{"compound": "bixbyite In2O3", "space_group": "Ia-3, cubic", "system": "iron on the indium site, charge +2, spin 3/2, on the In site with 6 O at a mean 2.18 Å, about S6 symmetry, nucleus: In with 6 O at 2.11 to 2.25 Å, 3.84 Å from the atom with the most spin, mean of 6 alike", "method": "DD-PBE0 on HSE06 geometries", "indium-115 quadrupole coupling constant eQV_zz/h [MHz]": -153, "Voronoi spin population of the atom [electrons]": 0.002}
{"compound": "indium gallium zinc oxide (InGaZnO4)", "space_group": "P2/m, monoclinic", "system": "zinc-on-gallium antisite adjacent to nitrogen on the oxygen site, Ga and Zn ordered in rows, charge +1, spin 1/2, on the O site with 2 Ga and 2 Zn at a mean 1.99 Å, about Cs symmetry, nucleus: In with 5 O at 2.10 to 2.17 Å, 4.1 Å from the atom with the most spin, mean of 2 alike", "method": "PBEsol on HSE06 geometries", "remark": "this charge is never the stable one", "indium-115 quadrupole coupling constant eQV_zz/h [MHz]": 256, "Voronoi spin population of the atom [electrons]": 0.001}